Crystal  Symmetry  Method  Result
ordered Ba₀.₅Sr₀.₅F₂  #141  DFT-r2SCAN  mean energy of the filled barium p states -8.04 eV
cubic BaF2  Fm-3m  DFT-PBE  mean energy of the filled barium p states -8.06 eV; energy of the F p band bottom relative to the Ba p band top 5.87 eV
BYF  #12  DFT-r2SCAN  mean energy of the filled barium p states -8.45 eV